First-principles data

DD-PBE0 on HSE06 geometries predicts that a scandium substitutional on gallium neighboring a nitrogen vacancy defect in wurtzite gallium(III) nitride [#186] (charge +2, spin 1/2, about Cs symmetry, nucleus: Ga with 3 N at 1.88 to 1.90 Å, 3.34 Å from the atom with the most spin, mean of 2 alike) has a ⁶⁹Ga quadrupolar coupling constant CQ of 82.8 MHz and an atomic spin population (Voronoi partitioning) of 0.158 electrons.